Computed values

[LAK with a full core hole on r2SCAN geometries] amorphous In-Zn oxide (In:Zn = 2:1), O atom (neighbours Zn at 2.00 Å (which has 4 O), In at 2.07 Å (6 O), In at 2.15 Å (6 O), Zn at 2.16 Å (5 O)), defect-free, quenched sample 8, 1 eV broadening, energy scale calibrated to ZnO's measured peak (remark: such values missed their lab check; a learned potential made the glass): E_onset (O K-edge, σ = 0.25 Mb) = 531.48 eV, centroid energy of the O K-edge absorption spectrum between 528 and 548 eV = 538.45 eV, energy position of peak 1 of 3 in the O K-edge X-ray absorption near-edge structure = 534.2 eV, absorption peak position E_peak at the O K edge (peak 2 of 3) = 538.6 eV, position of the 3rd of 3 oxygen K-edge X-ray absorption peaks = 545.4 eV
[PBEsol ΔSCF on r2SCAN+rVV10 geometries] GaN(0001) slab with a mixed top termination of 75% Ga–OH and 25% Ga–H2O, F atom (in F6Mo; bonded to Mo, and to Ga of the surface; one of 2 alike) of reacted MoF6 (turned into F6MoO (with O from the slab, on Ga)), at a coverage of 0.95/nm² (remark: not checked against measurements; the slab has an unscreened polarization field; the surface is metastable, as it has a lower form; other products may be lower): F 1s core-electron binding energy shift (ΔCEBE) relative to F bound to Mo in an isolated MoF6 molecule = -3.22 eV
[G0W0@ωB97X-D3(BJ)//ωB97X-D3(BJ)] gaseous P(NH2)(OtBu)2, name: aminobis(tert-butoxy)phosphine: BE of occupied level 1 (levels counted from the highest, degeneracies grouped) = 8.6 eV, BE of occupied level 2 (levels counted from the highest, degeneracies grouped) = 9.9 eV, BE of occupied level 3 (levels counted from the highest, degeneracies grouped) = 10.5 eV, BE of occupied level 4 (levels counted from the highest, degeneracies grouped) = 10.7 eV, BE of occupied level 5 (levels counted from the highest, degeneracies grouped) = 11.2 eV, BE of occupied level 6 (levels counted from the highest, degeneracies grouped) = 12.0 eV
[DD-PBE0 on HSE06 geometries] rutile GeO2 (P42/mnm), Tc on Ge's site, charge 0, spin 3/2, about D2h symmetry, nucleus: Ge with 6 O at 1.88 to 1.90 Å, 3.45 Å from the atom with the most spin, mean of 4 alike (remark: the isotropic part lacks core polarization): isotropic hyperfine coupling A_iso of the ⁷³Ge nucleus = -2.04 MHz, ⁷³Ge anisotropic hf coupling A_aniso (A∥ = A_iso + 2A_aniso) = -0.13 MHz
[DFT-r2SCAN] Co substitution for Ni at the coincidence-lattice interface between NiAl(110) and O-terminated α-quartz SiO2(0001), Ni-site substitutional solute 3.1 Å off the interface plane, 1 solute per 1.74 nm², 15:8 surface-cell ratio, 30° in-plane rotation, SiO2 under 2.9% and 0.8% strain (remark: not checked against measurements; an idealized interface, with no sites tried inside the SiO2; the partner has distorted): energy change on moving the solute from a substitutional site in bulk NiAl to the segregation site = -0.03 eV
[r2SCAN ΔSCF on HSE06 geometries] a-SiO2 on a-InGaZnO4 (model 2), added F atom (bonded to 1 Si at 1.64 Å and 1 In at 2.30 Å with an angle of 130°; 0.5 Å into the amorphous SiO2 from the interface) at an O vacancy with added F (charge +1; 0.5 Å into the amorphous SiO2 from the interface) in a stack (remark: atoms' shifts narrowly missed their lab check; one small model of the interface; includes a wider rearrangement of the stack): F 1s peak position (binding energy, amorphous InGaZnO4 VBM at zero, calibrated to one experimental peak) = 686.25 eV
[ωB97M-V/SMD//B3LYP-D4] the aqueous cleavage of the Si-O bond of Si(OH)3-OSi(CH3)3 (a cluster model of a silylated oxide or low-k film) by OH⁻, 3 further explicit waters, etchant at 1 mol/L, associative path (remark: this method missed its lab check): gas-phase electronic term ΔE‡_gas of the Gibbs energy of activation at 25 °C = 23.0 kJ/mol, continuum solvation contribution to the Gibbs energy of activation at 25 °C = 28.0 kJ/mol, ZPE part of the Gibbs barrier (25 °C) = -2.6 kJ/mol, thermal enthalpy contribution to the Gibbs free energy of activation at 25 °C = -1.8 kJ/mol, -TΔS term in the Gibbs free energy barrier at 25 °C = 3.2 kJ/mol
[r2SCAN with semicore states] Ga2O3 in the amorphous phase, O atom (bonded to 3 Ga at 1.81 to 1.93 Å), non-defective cell, melt-quench realization 8 (remark: such values missed their lab check; a learned potential made the glass): nuclear quadrupole coupling constant C_Q of ¹⁷O = 5.18 MHz
[r2SCAN molecular dynamics] Si(110), with one H on each top Si atom, then modified (H replaced by F: 9.6 per nm²), recoil ejection of SiF from the surface, kick along the outward normal to the group SiF as a whole, which has 3 Si-Si bonds to the surface and whose Si lies 1.34 Å below the highest atom, 1.25 nm² cell at 0 K, one trajectory after a recoil of 8.71 eV: change in potential energy ΔU at t = 109.71 fs = 7.10 eV, change in potential energy ΔU at t = 142.41 fs = 6.90 eV
[rev-vdW-DF2] solid Pb(C14H23)2 (C14H23 has SMILES CC(C)c1cc(C(C)C)c(C(C)C)[cH-]1), molecular solid, P-1, 1 f.u. per primitive cell: ρ = 1.504 g/cm^3, lowest optical phonon frequency at q = 0 = 33 cm⁻¹
[DFT-r2SCAN] ferroelectric Pca21-phase Hf0.5Zr0.5O2 with uncompensated V_O (1.56% of O sites), (111) film, +2% biaxial strain, Hf16Zr16O63 SQS cell, homogeneous polarization switching with polar and spacer layers interchanged (remark: not checked against measurements): ΔE between final and initial polarization states, E_final − E_initial, with dopants kept on their original sites = 4.1 meV per formula unit, half of the polarisation reversal 2P_s along the c-axis = 46.4 μC cm⁻²
[DFT-HSE06] wurtzite AlN (P6_3mc, no. 186), Hf-Ge pair (Hf_{Al}–Ge_{Al}), charge +1, spin 1/2, about C1 symmetry, nucleus: N with 3 Al at 1.89 to 1.92 Å and 1 Ge at 1.91 Å, 1.91 Å from the atom with the most spin (remark: this charge is never the stable one): smallest-magnitude principal value of the ¹⁴N hyperfine tensor = 41.0 MHz, ¹⁴N principal hyperfine coupling constant (middle by magnitude) = 41.1 MHz, ¹⁴N hyperfine A-tensor eigenvalue with the largest absolute value = 54.8 MHz, core polarisation term of the ¹⁴N isotropic HFCC = -3.79 MHz
[r2SCAN+rVV10] hydrogenated amorphous silicon carbon nitride (SiCN:H) with 21 at.% H (model composition Si46N32C26H28), reaction Si-C + H2 → Si-H + H-C of one molecule with one Si-C bond, at one 2.03 Å bond picked for a low transition state, with the attacked Si bonded to 2 N and 2 C, and the leaving C to 4 Si at angles of 112°, 121° and 131° to the bond, with the molecule beside it, before it reacts (remark: the glass is a bond-switching model): distance between the attacked Si and the leaving C = 2.03 Å, Si···H separation of the attacked centre and the guest molecule's attacking atom = 3.35 Å, H···H distance (attacking atom of the molecule to transferred atom) = 0.75 Å, separation between the departing carbon and the hydrogen being transferred = 2.79 Å
[rev-vdW-DF2] N at a subsurface interstitial site of Si-terminated ZrSi2(021), axes c < a < b, the most weakly bound atom of an adsorbed layer of 9.8 N atoms/nm² (6 per cell), with the others left on the surface, most stable site up to 2.58 Å deep (remark: the layer reconstructs the surface, and other reconstructions may be lower; metastable, as a structure with one of the layer's atoms under the surface lies lower): height of N relative to the top atomic plane of the clean surface = -0.57 Å, shortest d(N–Si) = 1.83 Å, shortest d(N–Zr) = 2.26 Å, minimum separation between this N and the remaining N adatoms = 2.73 Å, Bader charge of the nitrogen atom = -2.18 e
[vdW-DF2] ZnEt2 adsorbed on bare IrO2(110), coverage 0.83 per nm², intact (remark: the thin slab distorts; at best metastable, as a reacted form is lower in r2SCAN+rVV10): shortest bond from adsorbate Zn to surface O = 2.07 Å
[PBEsol + non-self-consistent spin-orbit coupling on rescaled r2SCAN geometries] cubic PtAl (P2_13, no. 198), suspended (100)-oriented film, 0.73 nm in thickness,, 6 atomic layers, Al/Pt termination on both surfaces, each cut 0.92 Å above the next Al/Pt layer, ordered Cl adlayer on the top surface at 4.2 atoms/nm², T = 300 K, transport along the lower-conductance in-plane <100> direction (remark: not checked against measurements): ballistic conductance per unit width for a Fermi level shift of -0.2 eV = 3.56 G₀/nm, ballistic conductance per unit width for a Fermi level shift of -0.1 eV = 3.11 G₀/nm, ballistic conductance per unit width for a Fermi level shift of +0.1 eV = 3.45 G₀/nm, ballistic conductance per unit width for a Fermi level shift of +0.2 eV = 3.61 G₀/nm